compound & space group & case & functional & remark & isotropic HFCC for ¹³C [MHz] & dipolar part of the ¹³C hyperfine interaction, (A∥ − A$_{iso}$)/2 [MHz] \\
\hline
4H-SiC & P63mc & vacancy of Si, 4H polytype, charge -3, spin 1/2, on the quasi-cubic site of Si, about Cs symmetry, nucleus: C with 3 Si at 1.78 to 1.79 Å, 3.39 Å from the atom with the most spin & HSE06 & rough, as it's sensitive to the k-mesh & 3.50 & 1.79 \\